Calculated properties

Compound & Case & Method & Remark & Result \\
\hline
free-standing ZrO$_{2}$ slab (parent phase: tetragonal P42/nmc, orientation: (100), cation layers: 8) & indexed on a 3.6 × 3.6 × 5.2 Å cell, with 3 NH3 taken up on each face per 37 Å² cell & one-shot HSE06 on r2SCAN+rVV10 orbitals and geometries & not checked against measurements; rough, as the bare film leaves this phase & energy change from the bare film (per NH3 taken up, negative if favorable) -0.609 eV \\
free-standing HfO$_{2}$ slab (parent phase: tetragonal P42/nmc, orientation: (001), cation layers: 6) & indexed on a 3.6 × 3.6 × 5.2 Å cell, with 4 H2O taken up on each face per 25 Å² cell & r2SCAN+rVV10 & this method missed its lab check; the film left that phase as it relaxed, and what it became depends on the search & energy change from the bare film (per H2O taken up, negative if favorable) -1.261 eV \\